{"formula": "N out-diffusion at Si-terminated ZrSi2(021)", "case": "axes c < a < b, the most weakly bound atom of an adsorbed layer of 9.8 N atoms/nm² (6 per cell), with the others left on the surface, from its most stable site up to 2.58 Å deep to that on the surface", "xc": "rev-vdW-DF2", "remark": "not checked against measurements; the layer reconstructs the surface, and other reconstructions may be lower; metastable, as a structure with one of the layer's atoms under the surface lies lower; not the effective barrier, as the route passes a lower minimum that would trap the atom", "energy of the saddle point relative to the starting site, without zero-point energy [eV]": 0.34}
{"formula": "subsurface O migration toward the Si-terminated (112) surface of tetragonal-phase WSi2", "case": "1.2 × 10¹⁴ O atoms/cm², migration from the most favorable site 2.15–4.3 Å deep to the most favorable one no deeper than 2.15 Å", "xc": "r²SCAN+rVV10 on rescaled rev-vdW-DF2 geometries", "remark": "not checked against measurements; not the effective barrier, as the route passes a lower minimum that would trap the atom", "energy of the saddle point relative to the starting site, without zero-point energy [eV]": 0.33}